SrEuZrTiO6 (space group F-43m, cubic) | r2SCAN | interband ε2 (0.5 eV): 4.4 | interband ε2 (0.75 eV): 4.6 | interband ε2 (1 eV): 2.8 | interband ε2 (1.25 eV): 1.5 | interband ε2 (1.5 eV): 0.47 | interband ε2 (2 eV): 0.00
Sc3AuZn2 intermetallic (space group P4/mmm, tetragonal) | r2SCAN | interband ε2 (0.5 eV): 45 | interband ε2 (0.75 eV): 32 | interband ε2 (1 eV): 19 | interband ε2 (1.25 eV): 15 | interband ε2 (1.5 eV): 16 | interband ε2 (2 eV): 14